Calculated properties

Q: What does ωB97M-V//r²SCAN+rVV10 give for the reaction O-H* + Ru(EtCp)2 → O-Ru(EtCp)* + EtCpH (Ru(EtCp)2 = bis(ethylcyclopentadienyl)ruthenium) at a full inhibitor layer of hexamethyldisilazane (bound by SiMe3(NHSiMe3) + H* → SiC3H9* + SiC3H11N; 2.8 per nm²), less one molecule per cell, on amorphous SiO2 with 4.1 OH per nm² (1.45 nm² cell) (remark: not checked against measurements; one patch of a glass that a learned potential made; the slab has a lower form)?
A: The transition-state energy (relative to the separated reactants) is 1.75 eV, the activation barrier (from the adsorbed state) is 2.58 eV, the reaction energy (from the separated reactants to the adsorbed products) is 0.88 eV and the reaction energy (from the separated reactants to the separated products) is 2.05 eV.

Q: What does rev-vdW-DF2//r²SCAN+rVV10 give for the reaction O-H* + Ru(EtCp)2 → O-Ru(EtCp)* + EtCpH (Ru(EtCp)2 = bis(ethylcyclopentadienyl)ruthenium) at a full inhibitor layer of (dimethylamino)trimethylsilane (bound by SiMe3(NMe2) + H* → SiC3H9* + C2H7N; 3.0 per nm²) on hydroxylated m-ZrO2(-111) with 4.5 bridging OH/nm² (1.33 nm² cell) (remark: not checked against measurements; from a constrained structure, not a true saddle)?
A: The transition-state energy (relative to the separated reactants) is 5.47 eV, the activation barrier (from the adsorbed state) is 5.98 eV and the shift of the transition-state energy by the inhibitor (inhibited less uninhibited surface, each at its best site) is 4.58 eV.

Q: What does optB88-vdW//r²SCAN+rVV10 give for the reaction Hf(NMe2)4 → C8H23HfN4* + H* (by C-H scission; Hf(NMe2)4 = tetrakis(dimethylamido)hafnium) at a full inhibitor layer of trimethoxy(propyl)silane (bound by Si(nPr)(OMe)3 → SiC6H15O3* + ½ H2; 1.8 per nm²) on bare Pt(111) (1.67 nm² cell) (remark: not checked against measurements)?
A: The transition-state energy (relative to the separated reactants) is -0.37 eV, the activation barrier (from the adsorbed state) is 0.63 eV, the shift of the transition-state energy by the inhibitor (inhibited less uninhibited surface, each at its best site) is 2.54 eV and the reaction energy (from the separated reactants to the adsorbed products) is -1.44 eV.

Task: estimate the r²SCAN+rVV10 result for the reaction Mo(CO)6 → Mo(CO)5* + CO* at a full inhibitor layer of butyltrihydroxysilane (bound by Si(nBu)(OH)3 → SiC4H11O3* + ½ H2; 5.4 per nm²), less one molecule per cell, on bare W(110) (1.48 nm² cell) (remark: not checked against measurements; from a constrained structure, not a true saddle; the inhibitors move aside, over an unknown barrier; the reference layer relaxed to a lower form).
Answer: transition-state energy (relative to the separated reactants) 1.04 eV, activation barrier (from the adsorbed state) 1.63 eV and shift of the transition-state energy by the inhibitor (inhibited less uninhibited surface, each at its best site) 6.64 eV

Q: What does ωB97M-V//r²SCAN+rVV10 give for the reaction AlMe3 → AlMe2* + Me* (AlMe3 = trimethylaluminium) at a full inhibitor layer of (dimethylamino)trimethylsilane (bound by SiMe3(NMe2) + H* → SiC3H9* + C2H7N; 2.7 per nm²), less one molecule per cell, on amorphous Al2O3 with 7.2 OH per nm² (1.11 nm² cell) (remark: not checked against measurements; from a constrained structure, not a true saddle; one patch of a glass that a learned potential made; the slab has a lower form)?
A: The transition-state energy (relative to the separated reactants) is 0.14 eV, the activation barrier (from the adsorbed state) is 1.96 eV and the shift of the transition-state energy by the inhibitor (inhibited less uninhibited surface, each at its best site) is 1.43 eV.

Task: estimate the PBE0-D3(BJ) on r²SCAN+rVV10 geometries result for the reaction Si-CH3 + NH3 → Si-NH2 + CH4 of one molecule with one Si-CH3 bond in carbon-doped oxide (SiCOH) with two CH3 for every three Si (amorphous Si27C18O45H54 model) (mean over 3 typical bonds) (remark: barely checked against measurements; the glass is a bond-switching model; probably about 0.2 eV too low, to judge by coupled cluster on molecules).
Answer: transition-state energy (relative to the free gas and the empty glass) 2.33 eV and activation barrier (from the molecule's lowest state beside the bond) 2.58 eV

Task: estimate the r²SCAN+rVV10 result for the reaction Si-CH3 + HCl → Si-Cl + CH4 of one molecule with one Si-CH3 bond in OSG network (SiCOH) of composition Si22C22O33H66 with as many CH3 groups as silicon atoms (at one 1.85 Å bond picked for a low product, with the attacked Si bonded to 2 O and 2 C, and the leaving C to 3 H and 1 Si at angles of 110°, 111° and 112° to the bond) (remark: barely checked against measurements; the glass is a bond-switching model; probably about 0.2 eV too low, to judge by coupled cluster on molecules).
Answer: transition-state energy (relative to the free gas and the empty glass) 1.39 eV and activation barrier (from the molecule's lowest state beside the bond) 1.38 eV

Q: What does rev-vdW-DF2//r²SCAN+rVV10 give for the reaction N-H* + Hf(MeCp)2Me(OMe) → N-Hf(MeCp)2(OMe)* + CH4 (Hf(MeCp)2Me(OMe) = methoxo(methyl)bis(methylcyclopentadienyl)hafnium) at a full inhibitor layer of acetylacetone (enol) (bound by Hacac + NH2* → C5H7O2* + NH3; 3.4 per nm²) on a-Si3N4 with 4.3 NH2/nm² and 4.3 NH/nm² (1.16 nm² cell) (remark: not checked against measurements; from a constrained structure, not a true saddle; its edge-sharing tetrahedra may be unusually reactive; one patch of a glass that a learned potential made; the slab has a lower form)?
A: The transition-state energy (relative to the separated reactants) is 7.18 eV, the activation barrier (from the adsorbed state) is 7.90 eV and the shift of the transition-state energy by the inhibitor (inhibited less uninhibited surface, each at its best site) is 7.00 eV.

Task: estimate the rev-vdW-DF2//r²SCAN+rVV10 result for the reaction Ru(tmm)(CO)3 → C7H5O3Ru* + H* (by C-H scission; Ru(tmm)(CO)3 = tricarbonyl(trimethylenemethane)ruthenium) at a full inhibitor layer of butanethiol (bound by BuSH → C4H9S* + ½ H2; 5.7 per nm²), less one molecule per cell, on bare Ru(0001) (1.57 nm² cell) (remark: not checked against measurements; an unconfirmed saddle).
Answer: transition-state energy (relative to the separated reactants) 0.90 eV, activation barrier (from the adsorbed state) 1.36 eV and shift of the transition-state energy by the inhibitor (inhibited less uninhibited surface, each at its best site) 3.93 eV

Task: estimate the rev-vdW-DF2//r²SCAN+rVV10 result for the reaction Mo(NMe2)4 → C8H23MoN4* + H* (by C-H scission; Mo(NMe2)4 = tetrakis(dimethylamido)molybdenum) at a full inhibitor layer of aniline (bound by aniline → C6H6N* + ½ H2; 2.6 per nm²), less one molecule per cell, on Mo (110), bare (1.54 nm² cell) (remark: not checked against measurements).
Answer: transition-state energy (relative to the separated reactants) -0.24 eV, shift of the transition-state energy by the inhibitor (inhibited less uninhibited surface, each at its best site) 3.30 eV and reaction energy (from the separated reactants to the adsorbed products) -1.29 eV

Q: What does RPBE//r²SCAN+rVV10 give for the reaction Ru(EtCp)(NC4H4) → C11H12NRu* + H* (by C-H scission; Ru(EtCp)(NC4H4) = (ethylcyclopentadienyl)(pyrrolyl)ruthenium) on Co (0001), bare (0.84 nm² cell) (remark: r2SCAN+rVV10 missed its lab check on barriers; a higher saddle may lie on the way; crowded by its periodic images)?
A: The transition-state energy (relative to the separated reactants) is 1.24 eV.

Q: What does r²SCAN+rVV10 give for the reaction Si-F + H2 → Si-H + HF of one molecule with one Si-F bond in FSG dielectric (SiOF) with [F] = 7 at.% (Si36F8O68) (mean over 3 typical bonds) (remark: barely checked against measurements; the glass is a bond-switching model; probably about 0.2 eV too low, to judge by coupled cluster on molecules)?
A: The transition-state energy (relative to the free gas and the empty glass) is 2.57 eV and the activation barrier (from the molecule's lowest state beside the bond) is 2.68 eV.